Simulation summary

[PET-OMat-S+D3(BJ) (machine-learned potential)] InGaS2 (P-6m2): energy of formation = -0.64 eV/atom
[r2SCAN meta-GGA] hcp Fe (P63/mmc), +3% uniaxial strain along [11-20], other dimensions held (remark: doubtful): density of states within about 0.2 eV of the Fermi level = 1.244 states/eV per atom, mean Fermi velocity = 3.567 10⁵ m/s
[GFN1-xTB (tight binding)] CoNiSi2 (P4/mmm, no. 123), (100) plane strained biaxially by -1.2% (remark: without LO-TO splitting): top optical phonon = 325 cm-1
[DFT (PBEsol)] LiInW2O8 (lithium indium tungstate) (P2, no. 3): energy of formation = -2.15 eV/atom